Task: estimate the PBEsol result for KBr2 [C2/m] (+3% biaxial strain in the (100) plane).
Answer: lowest zone-center optical phonon frequency (negative if imaginary) 26.86 cm-1

Task: estimate the r²SCAN result for Si6CSn2Ge3 [C2] (-0.8% biaxial strain in the (001) plane).
Answer: lowest zone-center optical phonon frequency (negative if imaginary) 79.74 cm-1

Q: What does PBEsol give for Cd4SnS5 [I4/mmm] (at 0.5 GPa)?
A: The lowest zone-center optical phonon frequency (negative if imaginary) is 40.46 cm-1.

Task: estimate the EAM (force field) result for Co7Al2 [P-3m1].
Answer: lowest zone-center optical phonon frequency (negative if imaginary) 105.0 cm-1

Task: estimate the r²SCAN result for CaTlSbBr2Cl4 [C2] (ε_[001] = +1.5%, uniaxial).
Answer: lowest zone-center optical phonon frequency (negative if imaginary) 24.99 cm-1, ε∞ (isotropic average) 3.495 and isotropically averaged refractive index n(λ → ∞) 1.869

Task: estimate the PBEsol result for Al2B3N5 [I-4m2] (-2% equibiaxial strain in (100)).
Answer: lowest zone-center optical phonon frequency (negative if imaginary) 199.9 cm-1

Task: estimate the r²SCAN result for Ta2W3Mn [R-3m].
Answer: lowest zone-center optical phonon frequency (negative if imaginary) 124.0 cm-1

Task: estimate the PBEsol result for Be4IrGa [F-43m].
Answer: lowest zone-center optical phonon frequency (negative if imaginary) 182.4 cm-1, directionally averaged lattice thermal conductivity κL at 300 K 20.29 W/mK and average lattice thermal conductivity of the isotopically pure crystal at 300 K 20.48 W/mK

Task: estimate the Stillinger-Weber (force field) result for Cd3Zn2Se4Te [Cm] (at 4 GPa).
Answer: lowest zone-center optical phonon frequency (negative if imaginary) 58.79 cm-1

Q: What does HSE06 give for BaY [Cmmm]?
A: The lowest zone-center optical phonon frequency (negative if imaginary) is 18.70 cm-1.

Q: What does SevenNet-0 (machine-learned potential) give for V4FeMo3 [Fmmm]?
A: The lowest zone-center optical phonon frequency (negative if imaginary) is 44.18 cm-1.

Q: What does r²SCAN give for La4SnGe3 [Cm]?
A: The lowest zone-center optical phonon frequency (negative if imaginary) is 61.34 cm-1.

Q: What does r²SCAN give for KBaHgAs [F-43m]?
A: The lowest zone-center optical phonon frequency (negative if imaginary) is 54.22 cm-1, the directionally averaged lattice thermal conductivity κL at 300 K is 0.519 W/mK and the average lattice thermal conductivity of the isotopically pure crystal at 300 K is 0.520 W/mK.

Q: What does PBEsol give for Ga3Al4P7 [R3m]?
A: The lowest zone-center optical phonon frequency (negative if imaginary) is 46.29 cm-1, the directionally averaged lattice thermal conductivity κL at 300 K is 39.11 W/mK, the phonon thermal conductivity κph in the plane normal to c at 300 K is 46.07 W/mK, the lattice thermal conductivity in the c direction at 300 K is 25.19 W/mK and the average lattice thermal conductivity of the isotopically pure crystal at 300 K is 40.04 W/mK.

Task: estimate the r²SCAN result for In4N2PSb [P3m1] (under biaxial strain of -3% in the (0001) plane, other dimensions fixed).
Answer: lowest zone-center optical phonon frequency (negative if imaginary) 17.37 cm-1

Task: estimate the PBEsol result for In2Ga3N3Bi2 [R3m].
Answer: lowest zone-center optical phonon frequency (negative if imaginary) -27.32 cm-1